{"formula": "α-cristobalite SiO2(101) with 4.9 NH2 per nm²", "case": "band of the antisymmetric N-H stretch of NH2 bonded to Si (2 modes per cell) at the reacting site after the step N-H* + HfCl4 → N-HfCl3* + HCl, 1.6 nm² cell", "xc": "GGA-PBEsol", "remark": "one of several forms of this termination; the product may have lower forms", "mean bond length ⟨r⟩ of the stretching bonds [Å]": 1.024}
{"formula": "hydroxylated monoclinic HfO2(-111) with terminal and bridging OH densities of 2.3 and 2.3 nm⁻² respectively", "case": "band of the antisymmetric Hf-O stretch of O bonded to two Hf and Mo (one mode per cell) at the reacting site before the step O-MoF5* + H2O → O-MoF4(OH)* + HF (earlier: MoF6 binds at O-H and loses F as HF), 1.3 nm² cell", "xc": "r²SCAN+rVV10", "remark": "other bonds also changed, which the equation doesn't show", "mean bond length ⟨r⟩ of the stretching bonds [Å]": 2.164, "bond-parallel Cartesian force constant k∥ between the two bonded atoms [eV/Å²]": 4.2, "relative contribution of the named vibration to the band [%]": 67}